Calculated properties

[r2SCAN+SOC] MgLa2Sn9 [P4/mmm], neutral Mg-on-Sn antisite (site 2 of 4), 24-atom cell, from the pure elements (remark: doubtful: it includes the strain energy of another functional's geometry): defect formation energy = 0.05 eV
[r2SCAN meta-GGA] RhIrFeSc [F-43m, no. 216], neutral vacant Ir site, 32-atom supercell, referenced to the pure elements: defect formation energy = 1.37 eV
[DFT (PBEsol)] WPt5 [R32], neutral Pt-on-W antisite, 24-atom cell, Pt-rich: defect formation energy = -0.10 eV
[r2SCAN meta-GGA] Fe2BaC2 [I4/mmm, no. 139], neutral Fe self-interstitial, 25-atom supercell, referenced to the pure elements (remark: doubtful: it includes the strain energy of another functional's geometry): defect formation energy = 3.03 eV
[MACE-MPA-0 (machine-learned potential)] InKH [R-3m, no. 166], neutral vacant In site, 24-atom supercell, referenced to the pure elements: defect formation energy = 0.96 eV
[HSE06 hybrid DFT] AlCaB3O7 [Cmme, no. 67], neutral antisite Al on the B sublattice (site 2 of 2), 48-atom supercell, referenced to the pure elements (remark: doubtful: it includes the strain energy of another functional's geometry): defect formation energy = 0.37 eV
[r2SCAN+rVV10] NiPt3La4 [Pmm2, no. 25], neutral Ni self-interstitial, 32-atom supercell, referenced to the pure elements: defect formation energy = 0.49 eV
[r2SCAN meta-GGA] NiCaSi3 [I4mm, no. 107], neutral vacant Ni site, 25-atom supercell, referenced to the pure elements: defect formation energy = 2.63 eV
[AM05] Mn3V2Ta [P4/mmm, no. 123], neutral vacant Mn site (next to 6 Mn, 4 Ta and 4 V), 24-atom supercell, referenced to the pure elements (remark: doubtful: it includes the strain energy of another functional's geometry): defect formation energy = 2.58 eV
[DFT (PBEsol)] Al2PdPt2Zr3Mg [Cm, no. 8], neutral antisite Mg on the Pt sublattice, 27-atom supercell, referenced to the pure elements: defect formation energy = 2.99 eV
[HSE06 hybrid DFT] CsAgSnCl6 [P312], neutral Cl vacancy, 27-atom cell, from the pure elements: defect formation energy = 2.00 eV
[r2SCAN meta-GGA] L12 Tl3Y, neutral antisite Y on the Tl sublattice, 32-atom cell, Tl-rich growth conditions: defect formation energy = 0.87 eV
[MACE-MPA-0 (machine-learned potential)] In4Ag2PdLa [R-3m, no. 166], neutral antisite Ag on the Pd sublattice, 32-atom supercell, referenced to the pure elements: defect formation energy = 0.96 eV
[r2SCAN meta-GGA] Ni4Hf3Si2 [P31m, no. 157], neutral vacant Ni site (9-fold site), 27-atom supercell, referenced to the pure elements: defect formation energy = 0.74 eV
[HSE06 hybrid DFT] Rh9IrTi2 [P4/mmm, no. 123], neutral vacant Ti site, 48-atom supercell, referenced to the pure elements (remark: doubtful: it includes the strain energy of another functional's geometry): defect formation energy = 5.31 eV
[DFT (PBEsol)] Zn4FeZr [F-43m, no. 216], neutral vacant Zr site, 24-atom supercell, referenced to the pure elements: defect formation energy = 2.73 eV